DFT results

* rhombohedral Sn6Cu3Au2Pd [R3]: TPSS (remark: doubtful: it includes the strain energy of another functional's geometry) enthalpy of mixing ΔH_mix from the R3 end members AuCuSn2 and PdCuSn2 -11.02 meV atom⁻¹